Simulation summary

Q: What does r²SCAN give for tetragonal CePt2Si2 (P4/nmm, No. 129)?
A: The shear modulus is 55.4 GPa and the Young's modulus E is 148 GPa.

Q: What does r²SCAN give for MgBe2As2 (P-3m1)?
A: The shear modulus is 52.5 GPa and the Young's modulus E is 130 GPa.

Task: estimate the r²SCAN result for orthorhombic GdAuSn (Pnma, No. 62).
Answer: shear modulus 41 GPa and Young's modulus E 107 GPa

Q: What does r²SCAN give for Cs2Ag2ZrTe4 (C222)?
A: The shear modulus is 11 GPa and the Young's modulus E is 28 GPa.

Q: What does r2SCAN+rVV10 give for cubic BaIn2O4 (Fd-3m, No. 227)?
A: The shear modulus is 23 GPa and the Young's modulus E is 64 GPa.

Task: estimate the GGA-PBE result for A15 Cr3Os.
Answer: shear modulus 110.5 GPa and Young's modulus E 293 GPa

Task: estimate the GGA-PBE result for L12 Pt3Zn (Pm-3m, No. 221).
Answer: shear modulus 66.8 GPa and Young's modulus E 181 GPa

Task: estimate the r2SCAN+rVV10 result for monoclinic Na2Ti2TeO8 (C2/m, No. 12).
Answer: shear modulus 21 GPa and Young's modulus E 58 GPa